First-principles data

Task: estimate the r2SCAN+rVV10 on rev-vdW-DF2 geometries result for an ordered monolayer of the thiol C6HF5S (R-SH → RS* + ½ H2, R = pentafluorophenyl) on bare Cu(111) (3.04 molecules per nm², 1 per cell) (remark: this kind of calculation missed its lab check; without the metal adatoms that real thiolates bind; such changes were mostly too negative).
Answer: change in work function on coating 0.19 eV

Task: estimate the PBEsol on r2SCAN geometries result for 1/2[1-10](111) slip in silicon carbide in F-43m (shuffle set, normal strain of −3% (negative = compressive), energies as enthalpies at that constant normal stress) (remark: not checked against measurements).
Answer: unstable stacking fault energy (also relaxed sideways) 3331 mJ/m²

Q: What does r2SCAN+rVV10 give for free-standing 1T-HfS2 monolayer with Mo at the Hf site (remark: such values missed their lab check)?
A: The transition level above valence band (+2/+1) is -0.28 eV, the transition level below conduction band (+2/+1) is 1.91 eV, the transition level relative to the vacuum level (+2/+1) is -6.99 eV, the transition level above valence band (+1/0) is 0.14 eV, the transition level below conduction band (+1/0) is 1.48 eV and the transition level relative to the vacuum level (+1/0) is -6.56 eV.

Task: estimate the r²SCAN result for a Zn atom (bonded to 4 O; 3.79 Å from the defect) at an O vacancy holding one H (charge +1; as H on metal; the missing O was bonded to 1 In, 1 Ga and 2 Zn; nearest metals Zn at 1.9 Å, Ga at 1.9 Å, In at 2.2 Å, Zn at 2.4 Å and In at 3.4 Å) in amorphous In-Ga-Zn-O (In:Ga:Zn = 1:1:2) (remark: such values missed their lab check; a learned potential made the glass).
Answer: quadrupole coupling C_Q of ⁶⁷Zn 35.5 MHz and field-gradient asymmetry η 0.75

Task: estimate the GGA-PBEsol result for the bcc Mo(110) / D022 Al3Nb(112) junction (layers bottom-up, 12:3 surface cells, max. strain 0.7%, close-packed directions parallel) (remark: the same calculation in r2SCAN missed its lab check; an idealized interface).
Answer: work of adhesion (between the lower Mo and the upper Al3Nb) 4.33 J/m²

Task: estimate the GGA-PBEsol result for a single Cu adatom on Ru(0001) with Ag in a quarter of its top layer (remark: the same calculation in r2SCAN+rVV10 missed its lab check on metal adatoms; the added element's arrangement is assumed).
Answer: adsorption energy from the free atom (negative if bound) -3.621 eV

Task: estimate the r²SCAN result for an O atom (bonded to 2 In and 1 Ga; 3.05 Å from the defect) at an O vacancy holding one H (charge +1; as H on metal; the missing O was bonded to 1 In, 1 Ga and 1 Zn; nearest metals Ga at 1.7 Å, Zn at 2.1 Å, In at 2.1 Å, In at 3.6 Å and In at 3.8 Å) in amorphous In-Ga-Zn-O (In:Ga:Zn = 2:1:1) (remark: not checked against measurements; a learned potential made the glass; without the cell's charged background, about 0.2 eV higher per unit of positive charge; with the core hole its sign may differ).
Answer: initial-state O 1s binding-energy shift (relative to its element's mean in the defect-free film) 0.00 eV and initial-state O 1s binding-energy shift (relative to the same atom without the defect) 0.24 eV

Q: What does r2SCAN on r2SCAN+rVV10 geometries give for a surface O atom (bonded to 3 Al, and to Sn of the adsorbate; 0.1 Å below the adsorbate-free surface's top heavy atom; one of 3 alike) beside reacted SnCl4 (split into Cl3Sn (on Al and O) and Cl (on Al)) on clean (0001) face of Al2O3 in the alpha phase (adsorption density 0.73 nm⁻²) (remark: other products may be lower)?
A: The Bader charge of O (ground state) is -1.55 e and the Bader charge of O (with the core hole, counting its charge) is -0.93 e.